Simulation summary

Formula	Case	Method	Remark	Result
GeSe (amorphous)	one He atom	r²SCAN on r²SCAN+rVV10 geometries	not checked against measurements; a learned potential made the glass	median of ETS − E_gas for permeation over 5 cells (TS: highest point of the easiest path through the glass, gas: free-gas reference state) 0.69 eV; median diffusion activation energy ED (5 cells, maximum along the most favourable pathway through the glass, measured from the most stable site) 0.58 eV
TiSi2O6 (amorphous)	one triplet O2 molecule, at one cell's bottleneck, in a ring of 3 Ti, 3 Si and 6 O atoms, centred 2.09 Å from the nearest atom of the undisturbed glass, closest contact O to O 2.54 Å	PBE0-D3(BJ) on r²SCAN+rVV10 geometries	not checked against measurements; a learned potential made the glass; the search can miss sites where the gas takes an electron or reacts	activation energy for permeation, from the gas phase to the top of the easiest path through the glass 0.97 eV; diffusion barrier (highest point on the lowest-barrier path through the glass, relative to the lowest-energy site) 1.22 eV
amorphous GeO2	one He atom, at one cell's bottleneck, in a ring of 8 Ge and 8 O atoms, centred 2.24 Å from the nearest atom of the undisturbed glass, closest contact He to O 2.38 Å	r²SCAN on r²SCAN+rVV10 geometries	not checked against measurements; a learned potential made the glass	activation energy for permeation, from the gas phase to the top of the easiest path through the glass 0.21 eV; diffusion barrier (highest point on the lowest-barrier path through the glass, relative to the lowest-energy site) 0.21 eV
LaAlO3 (amorphous)	one He atom, at one cell's bottleneck, in a ring of 2 Al, 2 La and 4 O atoms, centred 1.79 Å from the nearest atom of the undisturbed glass, closest contact He to O 2.08 Å	r²SCAN+rVV10	not checked against measurements; a learned potential made the glass	activation energy for permeation, from the gas phase to the top of the easiest path through the glass 1.00 eV; diffusion barrier (highest point on the lowest-barrier path through the glass, relative to the lowest-energy site) 0.89 eV; ZPE-corrected minus uncorrected permeation barrier 0.07 eV
Ta2O5 (amorphous)	one Kr atom, at one cell's bottleneck, in a ring of 8 Ta and 8 O atoms, centred 1.63 Å from the nearest atom of the undisturbed glass, closest contact Kr to O 2.58 Å	rev-vdW-DF2 on r²SCAN+rVV10 geometries	not checked against measurements; a learned potential made the glass; bonds of the glass change	activation energy for permeation, from the gas phase to the top of the easiest path through the glass 3.87 eV; diffusion barrier (highest point on the lowest-barrier path through the glass, relative to the lowest-energy site) 3.29 eV
Hf2Si2O5N2 (amorphous)	one Ar atom, at one cell's bottleneck, in a ring of 1 Hf, 5 Si, 4 N and 2 O atoms, centred 2.06 Å from the nearest atom of the undisturbed glass, closest contact Ar to O 2.43 Å	PBE0-D3(BJ) on r²SCAN+rVV10 geometries	not checked against measurements; a learned potential made the glass	activation energy for permeation, from the gas phase to the top of the easiest path through the glass 2.99 eV
GeSe2 (amorphous)	one Xe atom, at one cell's bottleneck, in a ring of 10 Ge and 10 Se atoms, centred 2.48 Å from the nearest atom of the undisturbed glass, closest contact Xe to Se 3.20 Å	rev-vdW-DF2 on r²SCAN+rVV10 geometries	not checked against measurements; a learned potential made the glass; the top is approximate, as no saddle converged	activation energy for permeation, from the gas phase to the top of the easiest path through the glass 0.67 eV; diffusion barrier (highest point on the lowest-barrier path through the glass, relative to the lowest-energy site) 0.86 eV
Na2Si2O5 (amorphous)	one H2O molecule	PBE0-D3(BJ) on r²SCAN+rVV10 geometries	not checked against measurements; a learned potential made the glass; for the intact gas, which may also react with the glass; in some cells one of the path's saddles is unconfirmed, so the barrier may be too low, or a lower path may be missing	median of ETS − E_gas for permeation over 5 cells (TS: highest point of the easiest path through the glass, gas: free-gas reference state) 0.24 eV; median diffusion activation energy ED (5 cells, maximum along the most favourable pathway through the glass, measured from the most stable site) 1.38 eV